Calculated properties

F-terminated Ge(100)-(2×1) (one F per dimer atom), etch step Br2(g) → Br (on a further Ge and a further Ge) + Br (on the site's own Ge), with the surface's Ge-Ge parted, and Ge-F formed (the first reaction of Br2 near the Ge-Ge back bond of (*Ge)2GeF2; once the site has reacted with 1 F2), cell area 1.28 nm² / rev-vdW-DF2//r2SCAN+rVV10 (remark: not checked against measurements) / adsorption energy before reaction (negative if bound): -0.25 eV / reaction energy (from the separated reactants to the product): -1.40 eV
α-cristobalite SiO2(101) surface with 4.9 single silanols/nm², etch step (*CH2)2(*O)SiF + H2O(g) → (*CH2)2SiF(OH) + *OH (H2O breaking the Si-O back bond; CH2 in place of two of the site's O neighbours), cell area 1.63 nm² / HSE06-D3(BJ)//r2SCAN+rVV10 with a CCSD(T) cluster correction (remark: not checked against measurements) / adsorption energy before reaction (negative if bound): -0.65 eV / reaction energy (from the separated reactants to the product): 0.42 eV
(110) surface of silicon with every outermost atom terminated by a single hydrogen atom, etch step (*Si)(*SiH)2Si• + CH2F2(g) → (*Si)(*SiH)2SiF + CH2F(g) (the dangling bond taking F from CH2F2), cell area 1.25 nm² / RPBE//r2SCAN+rVV10 (remark: not checked against measurements) / adsorption energy before reaction (negative if bound): 0.09 eV / reaction energy (from the separated reactants to the separated products): -0.46 eV / reaction energy (from the separated reactants to the adsorbed products, before desorption): -0.38 eV / desorption energy of the gaseous product: -0.08 eV